First-principles data

Q: What does r2SCAN give for interstitial H in a-InGaZnO$_4$ cooled at a rate of 3 K ps⁻¹ (168-atom sample no. 6) (remark: a learned potential made the glass; not checked against measurements; the RPA puts such levels lower in energy; the trap may ionise in a larger cell)?
A: The +1/-1 transition level depth below the conduction band edge, from the global-minimum site of each charge state is -0.90 eV.